We ran RPBE on r2SCAN+rVV10 geometries on a shorted capacitor of wurtzite Al0.67Sc0.33N (0001) between Pt(111) electrodes (8 cation planes thick, ordered alloy with zigzag chains of the rarer cation, fcc Pt strained to fit the film, abrupt single-domain model, polarized from bottom to top, with one added N atom in the layer of cation plane 3 from the bottom, one per 55 Å², neutral cell) (remark: not checked against measurements) and found that its formation energy of the added N, relative to N2 at 0 K, uncorrected is 3.44 eV.